Simulation summary

Task: estimate the r2SCAN+rVV10 result for Ga$_{3}$Bi$_{5}$ [I4/mmm, No. 139].
Answer: E$_{form}$ 0.14 eV/atom

Task: estimate the PBEsol+DMFT at 600 K with J = 0.7 eV and a fixed double counting result for TiMnGe [P$\bar{6}$2m, No. 189] (j: 0.7, double counting: fixed, kelvin: 600).
Answer: share of the density of states projected onto magnetic ions at the poorer gap edge in dynamical mean-field theory (0 if there is no gap or a wide band sets it) 0.00 %

Task: estimate the r²SCAN result for GaHf$_{3}$N$_{5}$ [Pm, No. 6].
Answer: magnetic moment 0.00 Bohr magnetons per atom

Task: estimate the r²SCAN result for Fe$_{3}$NiGe$_{4}$ [R3, No. 146].
Answer: bulk elastic modulus 118 GPa